CaV3O8 [C2/m]
functional: harmonic phonons (r2SCAN+U, with PBEsol+U's Born charges)
softest zone-centre optic mode frequency (r²SCAN+U, negative when imaginary): 88 1/cm
ω_max(Γ) (r2SCAN+U, no LO-TO splitting): 975 1/cm
lowest phonon frequency at cell-doubling wave vectors (r2SCAN+U, negative if imaginary): -32 1/cm
largest imaginary phonon frequency (r2SCAN+U, reported as negative, 0 if none): -32 1/cm
maximum phonon frequency ω_max calculated with r²SCAN+U: 1009 1/cm

Ni5O8 [R-3m], (01-15) surface
functional: r2SCAN+U+rVV10
remark: may be polar
surface energy γ: 1.4 J m⁻²

hcp rhenium
functional: r2SCAN
E_f: 0.0 eV atom⁻¹

ScMo [Pm-3m, #221]
functional: r2SCAN+rVV10
E_f: 0.4 eV atom⁻¹

Ti2RhAl [I4/mmm, #139]
functional: r2SCAN
maximum local moment m_max: 0.58 Bohr magnetons
saturation magnetisation μ_0M_s: 0.00 T
spin polarization ratio at the Fermi energy (absolute value): 0.00 %

(1 1 0)-oriented Nd3Au3Bi4 surface [I-43d, #220]
functional: RPBE
remark: relaxed again to a volume 12% larger than its try's
RPBE ΔE_ads(*C): 3.56 eV

CO2 [P42/mnm], interstitial H
functional: the study of a defect (r2SCAN+rVV10, against HSE06's band edges)
defect formation energy at mid-gap under the most favorable growth conditions: 2.62 eV

MnInO3 [P63cm]
functional: r2SCAN+U
theoretical lowest direct bandgap: 1.18 eV

Mg2TeO5 [Cmcm, #63]
functional: r2SCAN
density: 4.39 g/cm^3
ΔE vs. competing phases: 45 meV per atom
atomization energy per atom: 4.57 eV atom⁻¹

AgCuHgGeTe4 [I-4, #82]
functional: r2SCAN+rVV10
density: 6.64 g/cm^3
ΔE vs. competing phases: 8 meV per atom
atomization energy per atom: 2.87 eV atom⁻¹
density of states at the Fermi level: 0.03 per eV per atom

LaTiSbO6 [P312, #149]
functional: HSE06
theoretical lowest direct bandgap: 4.83 eV

SbSe2 [R-3m, #166]
functional: r2SCAN+D4
E_f: -0.2 eV atom⁻¹

Co16GeO3(CO3)15 [R32, #155]
functional: r2SCAN+U
E_f: -1.5 eV atom⁻¹

Cd3Se2S [Cc, #9], H interstitial (H_i)
functional: the study of a defect (r2SCAN+rVV10, against HSE06's band edges)
defect formation energy at mid-gap under the most favorable growth conditions: 1.31 eV

(10-10)-oriented SrMg2Cu9 surface [P6_3/mmc, #194]
functional: r2SCAN
electron work function: 3.5 eV

Ba8Ag7CuTe8F8 [I-4m2], (101) surface
functional: r2SCAN+rVV10
surface energy γ: 0.6 J m⁻²